NbRuAs (P6̄2m) was studied in r²SCAN, where its resistivity–mean free path product along the worst axis equals 28.5 ×10⁻¹⁶ Ω m² and its transport spin polarization equals 15 %.
Within r²SCAN+rVV10, C7H4BrN3O2 (P21/c) is found to have a per-atom electron population of the occupied N(2p) states of 3.1, a normalized first moment of the occupied N 2p projected density of states about the VBM of -5.68 eV, a per-atom electron population of the occupied Br(4p) states of 5.0 and a normalized first moment of the occupied Br 4p projected density of states about the VBM of -2.89 eV.
Within r²SCAN+rVV10, C₃₂H₂₂Cd₂N₆O₁₄ (P1̄) is found to have a 11 component of the elastic stiffness tensor in Voigt notation of 32.9 GPa, a 12 component of the elastic stiffness tensor in Voigt notation of 14.3 GPa, a 13 component of the elastic stiffness tensor in Voigt notation of 10.2 GPa, a 22 component of the elastic stiffness tensor in Voigt notation of 46.5 GPa, a 23 component of the elastic stiffness tensor in Voigt notation of 11.0 GPa and a 33 component of the elastic stiffness tensor in Voigt notation of 22.9 GPa.
Ni7AlSb2As2 (I4/mmm) was studied in r²SCAN, where its ε2 at 3 eV excluding the intraband (Drude) term equals 11 and its ε2 at 5 eV excluding the intraband (Drude) term equals 7.2.
Within r²SCAN, Ba₂TmO₃Cl (P4/nmm) is found to have an electron effective mass of 0.72 mₑ.
TiTaNb₂ (P4/mmm) was studied in r²SCAN, where its ε2 at 3 eV excluding the intraband (Drude) term equals 17 and its ε2 at 5 eV excluding the intraband (Drude) term equals 16.
Within r²SCAN, V₃AuC₂ (P6₃/mmc) is found to have a mean Bader atomic volume of vanadium of 8.6 Å³, a mean Bader atomic volume of gold of 20.9 Å³ and a mean Bader atomic volume of carbon of 10.6 Å³.
Ti₄NiIr (P4/mmm) was studied in r²SCAN, where its mean interband ε″ (800–2500 nm) equals 39.